Simulation summary

Task: estimate the HSE06 on r2SCAN geometries result for an O atom (bonded to 3 Ga; 2.71 Å from the defect) at an O vacancy with one H 3.9 Å away (charge -1; as H on metal; the missing O was bonded to 2 Ga and 1 Zn; the metals nearest to the vacant site are Zn at 1.2 Å, Ga at 1.8 Å, Ga at 2.2 Å, Zn at 3.1 Å and Zn at 3.6 Å) in amorphous In-Ga-Zn-O (In:Ga:Zn = 1:3:2) (remark: such values missed their lab check; a learned potential made the glass; metals trap two of the electrons, and in HSE06 such forms are almost never as stable as charge +1; includes a lasting rearrangement of the glass).
Answer: ¹⁷O quadrupole coupling C_Q (eQV_zz/h) 5.79 MHz

Q: What does LAK on r2SCAN geometries give for an O atom (bonded to 2 Ga and 1 Zn; 3.98 Å from the defect) at an O vacancy holding one H (charge +1; as H on metal; the missing O was bonded to 2 Ga and 1 Zn; nearest metals Ga at 1.8 Å, Zn at 2.0 Å, Ga at 3.1 Å, Ga at 3.5 Å and Zn at 3.6 Å) in a-GaZnO (Ga:Zn = 1:1) (remark: such values missed their lab check; a learned potential made the glass)?
A: The ¹⁷O quadrupole coupling C_Q (eQV_zz/h) is 4.55 MHz.

Task: estimate the r²SCAN result for an O atom (bonded to 3 Ga at 1.84 to 2.10 Å) in amorphous In-Ga oxide (In:Ga = 1:2) (defect-free, quenched sample 5) (remark: such values missed their lab check; a learned potential made the glass).
Answer: ¹⁷O quadrupole coupling C_Q (eQV_zz/h) 5.24 MHz and asymmetry parameter of the nuclear quadrupole interaction 0.58

Q: What does r²SCAN give for an O atom (bonded to 2 In and 1 Ga at 1.82 to 2.19 Å) in a-InGaO (In:Ga = 2:1) (melt-quench model no. 4, without defects) (remark: such values missed their lab check; a learned potential made the glass)?
A: The ¹⁷O quadrupole coupling C_Q (eQV_zz/h) is 5.27 MHz and the asymmetry parameter of the nuclear quadrupole interaction is 0.82.

Task: estimate the HSE06 on r2SCAN geometries result for an O atom (bonded to 2 In and 2 Zn; 3.30 Å from the defect) at an O vacancy holding one H (charge -1; as H on metal; the missing O was bonded to 1 In and 3 Zn; nearest metals In at 1.6 Å, Zn at 2.0 Å, Zn at 2.0 Å, Zn at 2.2 Å and Zn at 3.1 Å) in amorphous In-Ga-Zn oxide (In:Ga:Zn = 2:1:3) (remark: such values missed their lab check; a learned potential made the glass; it may ionize in a larger cell; metals trap two of the electrons, and in HSE06 such forms are almost never as stable as charge +1; the sign means little, as η is near 1).
Answer: ¹⁷O quadrupole coupling C_Q (eQV_zz/h) -2.57 MHz

Q: What does HSE06 on r2SCAN geometries give for an O atom (bonded to 1 In and 2 Zn; 3.33 Å from the defect) at an O vacancy holding one H (charge -1; as H on metal; the missing O was bonded to 5 Zn; nearest metals Zn at 1.8 Å, Zn at 1.9 Å, Zn at 2.1 Å, Zn at 2.2 Å and Zn at 2.3 Å) in a-InZnO (In:Zn = 1:2) (remark: such values missed their lab check; a learned potential made the glass; it may ionize in a larger cell; metals trap two of the electrons, and in HSE06 such forms are almost never as stable as charge +1)?
A: The ¹⁷O quadrupole coupling C_Q (eQV_zz/h) is 5.01 MHz.

Q: What does HSE06 on r2SCAN geometries give for an O atom (bonded to 3 Ga at 1.84 to 2.03 Å) (the lower in coupling of 2 such) in a-InGaO (In:Ga = 1:5) (melt-quench model no. 3, without defects) (remark: such values missed their lab check; a learned potential made the glass)?
A: The ¹⁷O quadrupole coupling C_Q (eQV_zz/h) is 4.75 MHz.

Task: estimate the HSE06 on r2SCAN geometries result for an O atom (bonded to 3 Ga; to 4 Ga without the defect; 1.97 Å from the defect) at an O vacancy (charge +2; the missing O was bonded to 3 Ga; nearest metals Ga at 1.9 Å, Ga at 1.9 Å, Ga at 2.0 Å, Ga at 3.1 Å and Ga at 3.2 Å) in amorphous form of Ga2O3 (remark: such values missed their lab check; a learned potential made the glass; the sign means little, as η is near 1).
Answer: ¹⁷O quadrupole coupling C_Q (eQV_zz/h) 3.10 MHz

Task: estimate the r²SCAN result for an O atom (bonded to 2 In, 1 Ga and 1 Zn; 3.89 Å from the defect) at interstitial H (charge -1; as a hydroxyl; nearest metals Ga at 2.3 Å, Ga at 2.5 Å, In at 2.6 Å, In at 3.1 Å and In at 3.2 Å) in amorphous In-Ga-Zn-O (In:Ga:Zn = 3:2:1) (remark: such values missed their lab check; a learned potential made the glass; metals trap two of the electrons, and in HSE06 such forms are almost never as stable as charge +1; includes a lasting rearrangement of the glass).
Answer: ¹⁷O quadrupole coupling C_Q (eQV_zz/h) -3.41 MHz and asymmetry parameter of the nuclear quadrupole interaction 0.50

Task: estimate the HSE06 on r2SCAN geometries result for an O atom (bonded to 2 In, 1 Ga and 1 Zn; 3.51 Å from the defect) at interstitial H (charge +1; as a hydroxyl; nearest metals Ga at 2.4 Å, Ga at 2.5 Å, Ga at 2.6 Å, In at 2.8 Å and Zn at 2.8 Å) in amorphous In-Ga-Zn-O (In:Ga:Zn = 2:3:1) (remark: such values missed their lab check; a learned potential made the glass).
Answer: ¹⁷O quadrupole coupling C_Q (eQV_zz/h) 5.71 MHz

Task: estimate the LAK on r2SCAN geometries result for an O atom (bonded to 3 Ga; 3.93 Å from the defect) at an O vacancy with one H 2.0 Å away (charge -1; as H on metal; the missing O was bonded to 3 Ga; the metals nearest to the vacant site are Ga at 1.2 Å, Ga at 1.5 Å, Ga at 2.9 Å, Ga at 3.3 Å and Ga at 3.5 Å) in a-GaZnO (Ga:Zn = 5:1) (remark: such values missed their lab check; a learned potential made the glass; metals trap two of the electrons; includes a lasting rearrangement of the glass).
Answer: ¹⁷O quadrupole coupling C_Q (eQV_zz/h) 5.62 MHz

Q: What does LAK on r2SCAN geometries give for an O atom (bonded to 2 Ga and 1 Zn; 2.53 Å from the defect) at an O vacancy holding one H (charge -1; as H on metal; the missing O was bonded to 1 In, 1 Ga and 2 Zn; nearest metals In at 1.6 Å, Ga at 1.6 Å, Zn at 2.5 Å, Ga at 2.9 Å and Zn at 2.9 Å) in amorphous In-Ga-Zn-O (In:Ga:Zn = 1:1:2) (remark: such values missed their lab check; a learned potential made the glass; metals trap two of the electrons, and in HSE06 such forms are almost never as stable as charge +1)?
A: The ¹⁷O quadrupole coupling C_Q (eQV_zz/h) is 2.90 MHz.

Q: What does LAK on r2SCAN geometries give for an O atom (neighbours In at 2.04 Å (which has 5 O), In at 2.15 Å (4 O), In at 2.18 Å (5 O); 3.32 Å from the defect) at an O vacancy holding one H (charge -1; as H on metal; the missing O was bonded to 3 In and 1 Zn; nearest metals In at 1.9 Å, In at 2.1 Å, In at 2.6 Å, Zn at 2.7 Å and In at 2.9 Å) in a-InZnO (In:Zn = 2:1) (remark: such values missed their lab check; a learned potential made the glass; it may ionize in a larger cell; metals trap two of the electrons, and in HSE06 such forms are almost never as stable as charge +1)?
A: The ¹⁷O quadrupole coupling C_Q (eQV_zz/h) is 4.45 MHz and the asymmetry parameter of the nuclear quadrupole interaction is 0.49.

Task: estimate the r²SCAN result for an O atom (bonded to 3 Ga; 2.57 Å from the defect) at interstitial H (charge -1; as H on metal; nearest metals Ga at 1.6 Å, Ga at 1.8 Å, Zn at 2.8 Å, Ga at 3.1 Å and In at 3.2 Å) in amorphous In-Ga-Zn-O (In:Ga:Zn = 1:4:1) (remark: such values missed their lab check; a learned potential made the glass; usually not the lowest form at this charge).
Answer: ¹⁷O quadrupole coupling C_Q (eQV_zz/h) 6.12 MHz and asymmetry parameter of the nuclear quadrupole interaction 0.02

Q: What does LAK on r2SCAN geometries give for an O atom (bonded to 4 In; 3.42 Å from the defect) at an O vacancy holding one H (charge -1; as H on metal; the missing O was bonded to 3 In; nearest metals In at 1.7 Å, In at 1.9 Å, In at 2.2 Å, In at 3.3 Å and In at 3.7 Å) in amorphous form of In2O3 (remark: such values missed their lab check; a learned potential made the glass; the structure isn't a minimum in HSE06; it may ionize in a larger cell; metals trap two of the electrons, and in HSE06 such forms are almost never as stable as charge +1)?
A: The ¹⁷O quadrupole coupling C_Q (eQV_zz/h) is -1.17 MHz.

Q: What does HSE06 on r2SCAN geometries give for an O atom (bonded to 2 In and 1 Ga; 3.06 Å from the defect) at interstitial H (charge +1; as a hydroxyl; nearest metals In at 2.5 Å, Ga at 2.7 Å, In at 2.7 Å, In at 2.8 Å and Ga at 2.9 Å) in amorphous In-Ga oxide (In:Ga = 1:1) (remark: such values missed their lab check; a learned potential made the glass)?
A: The ¹⁷O quadrupole coupling C_Q (eQV_zz/h) is 5.00 MHz.

Task: estimate the LAK on r2SCAN geometries result for an O atom (bonded to 1 In, 2 Ga and 1 Zn; 2.87 Å from the defect) at an O vacancy with one H 3.9 Å away (charge -1; as H on metal; the missing O was bonded to 2 In and 1 Ga; the metals nearest to the vacant site are In at 1.6 Å, In at 2.0 Å, In at 2.9 Å, In at 3.5 Å and Ga at 3.5 Å) in a-InGaZnO4 at a low density of 5.24 g/cm³ (remark: such values missed their lab check; a learned potential made the glass; metals trap two of the electrons, and in HSE06 such forms are almost never as stable as charge +1; the sign means little, as η is near 1).
Answer: ¹⁷O quadrupole coupling C_Q (eQV_zz/h) 2.58 MHz

Q: What does LAK on r2SCAN geometries give for an O atom (bonded to 2 Ga and 1 Zn; 3.78 Å from the defect) at interstitial H (charge +1; as a hydroxyl; nearest metals Zn at 2.3 Å, Zn at 2.4 Å, Ga at 2.5 Å, Zn at 2.8 Å and Zn at 3.0 Å) in a-GaZnO (Ga:Zn = 1:2) (remark: such values missed their lab check; a learned potential made the glass)?
A: The ¹⁷O quadrupole coupling C_Q (eQV_zz/h) is 4.14 MHz.

Task: estimate the LAK on r2SCAN geometries result for an O atom (bonded to 3 In and 2 Zn; to 3 In and 1 Zn without the defect; 3.99 Å from the defect) at an O vacancy holding one H (charge +1; as H on metal; the missing O was bonded to 2 In and 1 Zn; nearest metals Zn at 1.9 Å, In at 2.2 Å, In at 2.6 Å, Zn at 2.7 Å and In at 3.3 Å) in a-InZnO (In:Zn = 5:1) (remark: such values missed their lab check; a learned potential made the glass; includes a lasting rearrangement of the glass).
Answer: ¹⁷O quadrupole coupling C_Q (eQV_zz/h) -0.74 MHz

Q: What does LAK on r2SCAN geometries give for an O atom (bonded to 1 In and 3 Zn; 3.56 Å from the defect) at interstitial H (charge -1; as a hydroxyl; nearest metals Zn at 2.5 Å, Zn at 2.6 Å, Zn at 2.7 Å, Zn at 2.7 Å and In at 2.9 Å) in a-InZnO (In:Zn = 1:3) (remark: such values missed their lab check; a learned potential made the glass; it may ionize in a larger cell; metals trap two of the electrons, and in HSE06 such forms are almost never as stable as charge +1; includes a lasting rearrangement of the glass)?
A: The ¹⁷O quadrupole coupling C_Q (eQV_zz/h) is 2.34 MHz.

Task: estimate the LAK on r2SCAN geometries result for an O atom (bonded to 3 In and 1 Zn; 3.76 Å from the defect) at an O vacancy with one H 3.4 Å away (charge -1; as H on metal; the missing O was bonded to 3 In and 1 Zn; the metals nearest to the vacant site are Zn at 1.6 Å, In at 1.9 Å, In at 1.9 Å, In at 2.8 Å and In at 3.4 Å) in a-InZnO (In:Zn = 1:1) (remark: such values missed their lab check; a learned potential made the glass; it may ionize in a larger cell; metals trap two of the electrons, and in HSE06 such forms are almost never as stable as charge +1).
Answer: ¹⁷O quadrupole coupling C_Q (eQV_zz/h) -1.61 MHz

Q: What does r²SCAN give for an O atom (bonded to 3 In and 1 Zn; 3.55 Å from the defect) at an O vacancy (charge +2; the missing O was bonded to 3 In and 1 Ga; nearest metals Ga at 2.3 Å, In at 2.6 Å, In at 2.6 Å, In at 2.6 Å and Zn at 2.7 Å) in amorphous In-Ga-Zn-O (In:Ga:Zn = 4:1:1) (remark: such values missed their lab check; a learned potential made the glass)?
A: The ¹⁷O quadrupole coupling C_Q (eQV_zz/h) is -1.94 MHz and the asymmetry parameter of the nuclear quadrupole interaction is 0.70.

Task: estimate the r²SCAN result for an O atom (bonded to 2 Ga and 1 Zn; 2.40 Å from the defect) at interstitial H (charge -1; as H on metal; nearest metals Ga at 1.6 Å, Ga at 2.5 Å, Zn at 2.6 Å, Ga at 2.9 Å and Ga at 3.1 Å) in a-GaZnO (Ga:Zn = 2:1) (remark: such values missed their lab check; a learned potential made the glass; usually not the lowest form at this charge).
Answer: ¹⁷O quadrupole coupling C_Q (eQV_zz/h) 5.76 MHz and asymmetry parameter of the nuclear quadrupole interaction 0.89

Q: What does LAK on r2SCAN geometries give for an O atom (bonded to 1 In and 3 Zn; 3.01 Å from the defect) at interstitial H (charge -1; as H on metal; nearest metals Zn at 1.6 Å, Zn at 1.7 Å, In at 2.9 Å, In at 2.9 Å and Zn at 3.0 Å) in amorphous In-Ga-Zn oxide (In:Ga:Zn = 1:1:4) (remark: such values missed their lab check; a learned potential made the glass; usually not the lowest form at this charge)?
A: The ¹⁷O quadrupole coupling C_Q (eQV_zz/h) is -1.94 MHz.